Calculated properties

crystal & space group & system & method & result \\
\hline
Ni3Rh8 & C2/m & (401) surface & r2SCAN meta-GGA & work function 5.0 eV \\
ScAg$_7$As & P4/nmm & - & r2SCAN meta-GGA & shear modulus 32 GPa; Young's modulus 87 GPa \\
(001)-oriented Na$_2$PdTeSe surface & Imm2 & - & r2SCAN+rVV10 & surface energy 0.5 J/m² \\
Ti2CuZn & Fm-3m & - & r2SCAN meta-GGA & formation energy -0.1 eV per atom \\
ordered Sn$_{0.5}$Ge$_{0.5}$Te$_{0.5}$Se$_{0.5}$ & Pmn2$_1$ & temperature: 900, bands: hse06, carriers: holes, doping: 19 & strained cells' stresses (r2SCAN+rVV10) & longitudinal modulus, as AMSET was given it 50 GPa \\
TaMoCN & Pmm2 & - & r2SCAN meta-GGA & magnetic moment 0.0 μB per atom \\
(001)-oriented Ca$_2$Fe$_2$N$_3$ surface & C2/m & - & r2SCAN meta-GGA & surface energy 1.1 J/m² \\
TiPtSi & F-43m & temperature: 300 & r2SCAN+rVV10 & lattice thermal conductivity along c at 300 K by the Boltzmann equation in r2SCAN 30.37 W/(m K) \\
delta-AuSn & P63/mmc & (11-24) surface & r2SCAN meta-GGA & surface energy 0.7 J/m² \\
Sb2S5 & P21/c & - & r2SCAN+rVV10 & magnetic moment 0.0 μB per atom \\
AgInTe$_2$ & Pna2$_1$ & temperature: 900, bands: hse06, carriers: holes, doping: 19 & AMSET without the carriers' screening of phonons (r2SCAN's bands fitted to HSE06's, with spin-orbit coupling) & mobility of holes at 900 K by AMSET 20 cm²/(V s); mobility of holes at 900 K by AMSET along the second-best axis 20 cm²/(V s); share of polar phonons in the pure crystal's scattering of holes at 900 K 88 %; rate at which polar phonons scatter holes in the pure crystal at 900 K 113.1 per ps; mobility with 10¹⁹ holes per cm³ at 900 K by AMSET 18 cm²/(V s); conductivity with 10¹⁹ holes per cm³ at 900 K by AMSET 29 S/cm \\
CaGeSi$_4$ & P-3m1 & - & r2SCAN meta-GGA & calculated band gap 0.0 eV \\
CuTi$_3$S$_6$ & R-3 & - & HSE06 hybrid DFT & density 3.72 g/cm³ \\
ordered Hf$_{0.5}$Zr$_{0.5}$C & R-3m & - & r2SCAN meta-GGA & resistivity at 300 K of a square wire 8 nm wide in r2SCAN 53.5 μΩ cm \\
Li$_6$BaBi$_2$Te & R3m & - & HSE06+D3 & volume 21 Å³ per atom \\
Ag$_3$Zn$_5$Al$_3$ & P3m1 & - & r2SCAN meta-GGA & spin polarisation of the current, negative for the minority spin 0.00 %; lowest plasma frequency of any direction 6.02 eV; highest plasma frequency of any direction 6.78 eV; resistivity times mean free path 12.6 10⁻¹⁶ Ω m²; resistivity times mean free path, along the best axis 12.0 10⁻¹⁶ Ω m²; resistivity times mean free path, along the worst axis 14.1 10⁻¹⁶ Ω m² \\